With PBEsol, we obtain for cadmium mercury sulfide (CdHg3S4) (P-43m, No. 215) a calculated energy gap of 0.0 eV.
Calculations on intermetallic RuNi2Al3 (P-3m1, No. 164) with PBEsol yield an electronic DOS in a window of about ±0.2 eV centered on the Fermi energy of 0.510 states/eV per atom.
With LDA, we obtain for NbSn3Se6Te2 (P3m1, No. 156) (remark: doubtful: it includes the strain energy of another functional's geometry) a formation energy per atom of -0.2 eV per atom.
Calculations on AsFBr2 (Cm, No. 8) with HSE06+D3(BJ) (remark: doubtful: it relaxed to a cell whose proportions differ from the given one's by over 8%) yield a calculated direct band gap of 4.533 eV and a harmonic average of the effective mass of holes over crystal directions of 2.044 m0.
Calculations on ThSi2-type YSi2 (I41/amd) with HSE06 yield a bulk modulus of 91 GPa.
With MACE-MPA-0 (machine-learned potential), we obtain for strontium gallium platinum oxide (SrGa2PtO6) (R-3, No. 148) a volume of 14 Å3/atom.
Calculations on intermetallic Sc4IrCu3 (I4/mmm, No. 139) (I4/mmm order with 50% unlike pairs) with HISS yield an electronic DOS in a window of about ±0.4 eV centered on the Fermi energy of 0.498 states/eV per atom.
Calculations on vanadium chromium antimonide (V3Cr3Sb2) (R32, No. 155) (at 20 GPa) with r2SCAN yield a volumetric change of -7.779 %.
With vdW-DF-cx, we obtain for NaSbV4O12 (P-1, No. 2) (remark: doubtful: it includes the strain energy of another functional's geometry) a formation energy per atom of -2.3 eV per atom.
With r2SCAN, we obtain for strontium zirconium nickel antimonide (SrZrNi2Sb2) (R3m, No. 160) an electronic DOS in a window of about ±0.2 eV centered on the Fermi energy of 0.183 states/eV per atom.
With HSE06, we obtain for NaAgBaFeV2O8 (P3m1, No. 156) (-1% biaxial strain in the (0001) plane) a unit-cell parameter a of 5.472 Å, a lattice parameter c of 7.007 Å, a density of 5.063 g cm⁻³, a mean NN distance of 1.885 Å and a lattice strain perpendicular to the (0001) planes of 0.779 %.
Calculations on Hg3Be2Te5 (R-3m) with PET-OMAD-S (machine-learned potential) yield a formation energy per atom of 0.0 eV per atom.
Calculations on InGa3N2As2 (R3m, No. 160) with WC yield a calculated energy gap of 0.0 eV.
With r2SCAN, we obtain for intermetallic PtCu3 (P4/nmm, No. 129) (+2.4% biaxial strain in the (001) plane, other dimensions held) an electronic DOS in a window of about ±0.2 eV centered on the Fermi energy of 0.471 states/eV per atom and a half-trace of the in-plane stress tensor (compression negative) of 8.556 GPa.
With PBEsol, we obtain for copper germanium sulphide (Cu2GeS3) (Imm2, No. 44) (+1.5% biaxial strain in the (001) plane) an electronic DOS in a window of about ±0.2 eV centered on the Fermi energy of 0.116 states/eV per atom, an energy difference ΔE with respect to the unstrained lattice of 2.206 meV per atom and a half-trace of the in-plane stress tensor (compression negative) of 1.352 GPa.
Calculations on CuFeCoSnGe (Pmma) (spins parallel) with PBEsol yield a maximum atom-resolved spin moment of 1.383 μ_B, an electronic DOS in a window of about ±0.4 eV centered on the Fermi energy of 0.719 states/eV per atom and an electron spin polarization in an energy window around EF of -15.18 %.
Calculations on intermetallic Fe3Au5CoNi (Pm, No. 6) with PBEsol yield a volume of 14 Å3/atom.
With HSE06, we obtain for Al8N7As (Fmm2) (remark: doubtful) a harmonic average of the effective mass of holes over crystal directions of 0.644 m0.
With HSE06+D3, we obtain for C6H18N8O6S2 (P-1) (-3.6% biaxial strain in the (001) plane) a distance from nitrogen to the furthest atom in its first coordination sphere of 1.020 Å and a lattice strain perpendicular to the (001) planes of 2.880 %.
Calculations on Mg2Pb2P3As (C2, No. 5) with PBEsol yield a formation energy per atom of -0.1 eV per atom.
With PBEsol, we obtain for Ca2Sb3AsP2 (P1) a formation energy per atom of -0.4 eV per atom.
With HSE06, we obtain for CuNCO (Cm) (+1.2% uniaxial strain along [010]) an electron band mass of 1.30 m0.
With GFN1-xTB (tight binding), we obtain for indium gallium aluminum phosphide (In2GaAlP4) (R3m, No. 160) a volume of 24 Å3/atom.
Calculations on Ge5Si10C (P3m1, No. 156) with rMS-RPBEl yield an electronic DOS in a window of about ±0.4 eV centered on the Fermi energy of 0.054 states/eV per atom.